Formula	Space group	System	Theory	Remark	Result
ferroelectric lithium metaniobate	R3c	Y(Nb), on 1 of 8 sublattice sites	r2SCAN	-	net spin moment of the cell 2 μB; largest spin moment on one atom 0.741 μB
Mg3NiO4	Pm-3m	Fe substituting for Ni, 1 in 8	r²SCAN+rVV10	doubtful: the run may have ended in a false, metastable or unconverged electronic or spin state	net spin moment of the cell 2.081 μB
CsAg3Br6	P1	neutral Ag vacancy (6-fold site), 30-atom cell	PBEsol	doubtful: the moment doesn't fit the electron count, so bands are partly filled on this k-mesh	net spin moment of the cell 0.535 μB; largest spin moment on one atom 0.089 μB
ZnNa2O2	P2_1/c	V(Na)⁰ (site 2 of 2), periodic cell with 40 atoms	PBEsol	doubtful: the moment doesn't fit the electron count, so bands are partly filled on this k-mesh	net spin moment of the cell 0.718 μB; largest spin moment on one atom 0.057 μB
stannite SnHgCu2Te4	-	Re(Hg), on 1 of 4 sublattice sites	PBEsol	doubtful: the moment doesn't fit the electron count, so bands are partly filled on this k-mesh	net spin moment of the cell 0.614 μB; largest spin moment on one atom 0.319 μB
Cs2GeSe3	C2/m	As(Se) (site 1 of 3), on 1 of 18 sublattice sites	PBEsol	-	net spin moment of the cell 1 μB; largest spin moment on one atom 0.363 μB
RbGeBr2I	P2_1/m	V(I)⁰, periodic cell with 30 atoms	BEEF-vdW	-	net spin moment of the cell 1 μB; largest spin moment on one atom 0.330 μB
α-divanadium pentoxide	Pmmn	Mn(V), x_Mn = 6.25%	GAM	-	net spin moment of the cell 2 μB; largest spin moment on one atom 1.959 μB
ZnIn2MnO6	R3	Ge substituting for In (site 1 of 2), 1 in 8	PBEsol	-	net spin moment of the cell 11.06 μB; largest spin moment on one atom 2.359 μB
ferroelectric rubidium dihydrogen orthophosphate	Fdd2	V(H)⁰, periodic cell with 32 atoms	SCAN	-	net spin moment of the cell 1 μB; largest spin moment on one atom 0.516 μB
Sr6ZrO8	Fm-3m	P substituting for O (6-fold site), 6.25% P	r2SCAN	-	net spin moment of the cell 0.999 μB; largest spin moment on one atom 0.330 μB
IrCaSr3O6	R-3c	S(O), on 1 of 24 sublattice sites	r2SCAN	-	net spin moment of the cell 4 μB; largest spin moment on one atom 0.534 μB
wurtzite-stannite Cu2MgSiS4	-	Ga(Mg), on 1 of 4 sublattice sites	r2SCAN	-	net spin moment of the cell 1 μB; largest spin moment on one atom 0.247 μB
BaH4O2Br2	C2/c	V(H)⁰ (site 2 of 2), periodic cell with 36 atoms	PBEsol	-	net spin moment of the cell 1 μB; largest spin moment on one atom 0.308 μB
wolframite-type scandium orthotantalate	P2/c	vanadium on the Sc site, on 1 of 4 sublattice sites	r²SCAN+D3(BJ)	-	net spin moment of the cell 2 μB; largest spin moment on one atom 1.647 μB
stannite-type CdCu2SiTe4	-	Se(Cu), on 1 of 8 sublattice sites	optPBE-vdW	-	net spin moment of the cell 0.986 μB; largest spin moment on one atom 0.211 μB